Calculations on gallium vacancy in the vicinity of the interface between a pseudomorphic Al0.5Ga0.5N layer and GaN(0001) (1.0 Å inside GaN from its Ga-polar (0001) interface with Al0.5Ga0.5N (interface 1), bonded to 4 N) with HSE06 (remark: one site in one model; a metastable level; the defect moves or rebonds away from this site; a broken-symmetry spin state; this method missed its lab check; includes rebonding) yield a vertical level above valence band of GaN (charge +2 to +1) of 2.00 eV, a relaxation energy after the vertical transition (charge +2 to +1) of 1.15 eV and a mass-weighted displacement ΔQ between the charge states (+2/+1) of 11.9 amu^½ Å.